Compound; Symmetry; Case; Functional; Remark; Result
Zr4SnC2Se; P-6m2; -; r²SCAN; -; average volume per atom 17.3 Å^3/atom
Ca3AsP2; P-62m; neutral Ca-on-As antisite defect, 36 atoms per supercell, pure elements as reference; PBEsol; doubtful: the cell isn't fully relaxed; defect formation enthalpy ΔHf 3.73 eV
intermetallic Fe2Pt2PdNi2(100); C2/m; slab thickness = 8.1 Å; r²SCAN; -; γ_surf 2.25 J/m²
Sb4Te2S; R-3m; neutral Sb-on-Te antisite defect, 28 atoms per supercell, pure elements as reference; HSE06+D3(BJ); doubtful: it includes the strain energy of another functional's geometry; defect formation enthalpy ΔHf 0.49 eV
V16SiC4; C2/m; -; TASK; -; electronic density of states near the Fermi level (within about 0.4 eV) 0.675 states/eV per atom
Pd6Ge2Sb; P-62m; -; optB88-vdW; -; electronic density of states near the Fermi level (within about 0.2 eV) 0.158 states/eV per atom
intermetallic La2CrAl3; P63/mmc; Mn-for-Cr substitution, sublattice concentration 1/6; PBEsol; -; "electronic density of states near the Fermi level (within about 0.4 eV) 0.737 states/eV per atom; spin polarization near EF -13.15 %; total spin magnetic moment of the cell 13.8 Bohr magnetons; maximum local spin moment 3.010 Bohr magnetons"
intermetallic MnFe2Ni2(0001); R-3m; slab thickness = 12.0 Å; HSE06; doubtful: the cells may be in different spin or electronic states, so their differences needn't come from the stated change; net magnetization 2.37 Bohr magnetons per atom